{"formula": "RhYMg", "sg": "P-62m", "xc": "PET-OMAD-S (machine-learned potential)", "enthalpy of formation [eV/atom]": -0.62}
{"formula": "Al5IrFe4", "sg": "P4/mmm", "xc": "MACE-MPA-0 (machine-learned potential)", "enthalpy of formation [eV/atom]": -0.46}
{"formula": "AlB2N2P", "sg": "I-4m2", "xc": "DFT-r2SCAN", "enthalpy of formation [eV/atom]": -0.69}
{"formula": "Pd2Pt5Ni3Ru2", "sg": "Imm2", "xc": "PET-OMat-S (machine-learned potential)", "enthalpy of formation [eV/atom]": -0.01}
{"formula": "Ba3LaY3O9", "sg": "R3", "xc": "DFT-HSE06", "enthalpy of formation [eV/atom]": -3.31}
{"formula": "MnGeCl4", "sg": "C2/m", "case": "2D slab, 1 monolayer", "xc": "rVV10", "enthalpy of formation [eV/atom]": -1.05}
{"formula": "Bi2RuMnP2", "sg": "Pm", "xc": "DFT-PBEsol", "remark": "doubtful: it relaxed to a cell whose proportions differ from the given one's by over 8%", "enthalpy of formation [eV/atom]": -0.12}
{"formula": "Au3SrBa2O6", "sg": "C2/m", "xc": "DFT-HSE06", "enthalpy of formation [eV/atom]": -1.23}
{"formula": "TiTe5", "sg": "Cmcm", "xc": "r2SCAN+D3(BJ)", "enthalpy of formation [eV/atom]": -0.40}
{"formula": "calcium nitride chloride", "sg": "P6_3/mmc", "xc": "MACE-MPA-0 (machine-learned potential)", "enthalpy of formation [eV/atom]": -1.64}
{"formula": "Ba5Ca", "sg": "Amm2", "xc": "PET-OMAD-S (machine-learned potential)", "enthalpy of formation [eV/atom]": 0.01}
{"formula": "Pd6Ge2As", "sg": "P-62m", "xc": "rev-vdW-DF2", "remark": "doubtful: it includes the strain energy of another functional's geometry", "enthalpy of formation [eV/atom]": -0.38}
{"formula": "InRh3Mg2", "sg": "Cmmm", "xc": "r2SCAN+D3(BJ)", "enthalpy of formation [eV/atom]": -0.57}
{"formula": "Ga3In4As4Sb3", "sg": "R3m", "xc": "r2SCAN+SOC", "enthalpy of formation [eV/atom]": -0.28}
{"formula": "Pd4As", "sg": "P-42_1c", "xc": "r2SCAN+SOC", "remark": "doubtful: it includes the strain energy of another functional's geometry", "enthalpy of formation [eV/atom]": -0.30}
{"formula": "Al3GaInP5", "sg": "Imm2", "xc": "PET-MAD-S 1.6 (machine-learned potential)", "enthalpy of formation [eV/atom]": -0.61}
{"formula": "TiZrSe2Te2", "sg": "Pm", "case": "2D slab, 1 monolayer", "xc": "rVV10", "enthalpy of formation [eV/atom]": -0.84}
{"formula": "Mg4AsSe2I", "sg": "I-4", "xc": "rSCAN", "remark": "doubtful: it includes the strain energy of another functional's geometry", "enthalpy of formation [eV/atom]": -1.16}
{"formula": "Co8Ir", "sg": "I4/mmm", "xc": "MACE-MPA-0 (machine-learned potential)", "enthalpy of formation [eV/atom]": 0.03}
{"formula": "Ni3CoSi4", "sg": "Pmc2_1", "xc": "PET-OMat-S (machine-learned potential)", "enthalpy of formation [eV/atom]": -0.50}
{"formula": "Ga5Sr6N", "sg": "R-3c", "xc": "DFT-PBEsol", "enthalpy of formation [eV/atom]": -0.53}
{"formula": "Pt3Pd2Cu", "sg": "P-3m1", "xc": "SCAN+rVV10", "remark": "doubtful: it includes the strain energy of another functional's geometry", "enthalpy of formation [eV/atom]": -0.10}
{"formula": "CuGe3As4", "sg": "Pmn2_1", "xc": "DFT (LDA)", "enthalpy of formation [eV/atom]": 0.05}
{"formula": "Al5Ru6Ti", "sg": "Cmmm", "xc": "PET-MAD-S 1.6 (machine-learned potential)", "enthalpy of formation [eV/atom]": -0.75}
{"formula": "BiNbTi6", "sg": "Amm2", "xc": "DFT (LDA)", "remark": "doubtful: it includes the strain energy of another functional's geometry", "enthalpy of formation [eV/atom]": -0.05}
{"formula": "LiAl4InS4Se4", "sg": "P-42m", "xc": "PET-OMAD-S (machine-learned potential)", "enthalpy of formation [eV/atom]": -0.92}
{"formula": "Pd3AuP8", "sg": "R-3", "xc": "PET-OMAD-S (machine-learned potential)", "enthalpy of formation [eV/atom]": -0.38}
{"formula": "ZrIBr2", "sg": "Cmcm", "xc": "r2SCAN+D3(BJ)", "enthalpy of formation [eV/atom]": -1.66}
{"formula": "SnSrS2", "sg": "Cm", "xc": "DFT-PBEsol", "enthalpy of formation [eV/atom]": -1.35}
{"formula": "CoNi5", "sg": "P-6m2", "xc": "DFT-HSE06", "remark": "doubtful: it includes the strain energy of another functional's geometry", "enthalpy of formation [eV/atom]": 0.00}
{"formula": "Sn2Te3", "sg": "Pnma", "case": "2D slab, 1 monolayer", "xc": "MACE-MPA-0 (machine-learned potential)", "remark": "doubtful: it includes the strain energy of another functional's geometry", "enthalpy of formation [eV/atom]": -0.15}
{"formula": "B4CO4", "sg": "I-4", "xc": "DFT-r2SCAN", "enthalpy of formation [eV/atom]": -1.85}